Calculated properties

SrPuO$_{2}$(SeO$_{3}$)$_{2}$ (space group #2)
functional: r2SCAN shifted to the HSE06 gap
589 nm refractive index for polarization 25° off the c-axis: 1.89
RI at 589 nm (vibration direction 22° from a): 1.95
refractive index for 589 nm light polarised at an angle of 18° to the b-axis: 2.01

C$_{18}$H$_{24}$CuN$_{12}$O$_{10}$V$_{2}$ (space group #2)
functional: r2SCAN+rVV10 shifted to the HSE06 gap
refractive index for 589 nm light polarised at an angle of 45° to the b-axis: 1.69
RI at 589 nm (vibration direction 43° from a): 1.74
589 nm refractive index for polarization 17° off the c-axis: 1.75

KBiZn$_{2}$Cl$_{8}$ (space group #148)
functional: r2SCAN shifted to the HSE06 gap with spin–orbit coupling
index of refraction at 589 nm for light polarized perpendicular to the c-axis: 1.97
c-axis refractive index at 589 nm: 1.98

Ba$_{2}$H$_{3}$F (space group #26)
functional: r2SCAN shifted to the HSE06 gap
a-axis refractive index at 589 nm: 1.87
index of refraction for b-polarized light (589 nm): 1.91
c-axis refractive index at 589 nm: 1.89

Tl$_{2}$ZnPu$_{3}$O$_{12}$ (space group #12)
functional: r2SCAN shifted to the HSE06 gap
RI at 589 nm (vibration direction 11° from a): 2.28
index of refraction for b-polarized light (589 nm): 2.45
589 nm refractive index for polarization 42° off the c-axis: 2.51

C28H22N8O6 (space group P-1)
functional: r2SCAN+rVV10 shifted to the HSE06 gap
589 nm refractive index for polarization 27° off the c-axis: 1.52
RI at 589 nm (almost normal to the bc plane): 1.94
refractive index for 589 nm light polarised at an angle of 21° to the b-axis: 2.12

Mg$_{3}$(BO$_{3}$)$_{2}$ (magnesium orthoborate) (space group #167)
functional: r2SCAN shifted to the HSE06 gap
index of refraction at 589 nm for light polarized perpendicular to the c-axis: 1.70
c-axis refractive index at 589 nm: 1.63
experiment: Mg3(BO3)2 (kotoite): refractive index = 1.653 (at 589 nm, single value for biaxial crystal); Mg3(BO3)2 (kotoite): refractive index = 1.653 (at 589 nm, single tabulated index)

CsHg3Br7 (space group C2/m)
functional: r2SCAN+rVV10 shifted to the HSE06 gap
RI at 589 nm (vibration direction 41° from a): 1.93
index of refraction for b-polarized light (589 nm): 2.12
589 nm refractive index for polarization 38° off the c-axis: 2.41